Simulation summary

We ran one-shot HSE06 on r2SCAN+rVV10 orbitals and geometries on a freestanding (010)-oriented monoclinic ZrO2 (P21/c) thin film with a thickness of 7 cation layers (bare) (remark: this method missed its lab check; the k-mesh can miss a band edge) and found that its ionisation energy (from the bulk band edge, mean of both faces) is 8.81 eV.
We ran r2SCAN+rVV10 on a vacuum-separated HfO2 (101) slab containing 5 cation planes and constructed from the tetragonal structure (space group P42/nmc) (indexed on a 3.6 × 3.6 × 5.2 Å cell, with 1 HF taken up on each face per 45 Å² cell) (remark: not checked against measurements; sensitive to the arrangement of H; the k-mesh can miss a band edge) and found that its ionisation energy (mean of both faces) is 7.66 eV, its electron affinity (mean of both faces) is 2.71 eV and its calculated band gap (counting any surface states) is 4.95 eV.